DFT results

a mean-field microkinetic model on optB88-vdW//rev-vdW-DF2 (worse than guessing on published processes) run on thermal ALD of Rh on Rh(111) from Rh(Me-amd)(CO)2, then AlH3(N(CH3)3), doses: 10 Pa for 2 s then 100 Pa for 10 s, with 5 s purges, Me-amd: N,N'-dimethylacetamidinate (remark: this model missed its lab check; the model has no sink for the precursor's carbon, so any that stays limits growth; unlimited, CVD-like growth from an endless supply of gas, off the film's composition, with solid AlN favoured; the co-reactant alone keeps depositing its own metal) finished: net areal density of Rh atoms added per cycle at 300 °C = 0.55 atoms/nm², net areal density of Rh atoms added per cycle at 400 °C = 14 atoms/nm²